{"compound": "O2 Sc2 Se1", "space_group": "P63/mmc, hexagonal", "method": "r²SCAN", "effective mass of holes in the a–b plane [m_e]": 0.55, "hole effective mass along c [m_e]": 3.5}
{"compound": "NiRh2In3", "space_group": "P-3m1", "method": "r²SCAN", "average Bader charge of Ni [e]": -0.24, "average Bader charge of Rh [e]": -0.76, "average Bader charge of In [e]": 0.59}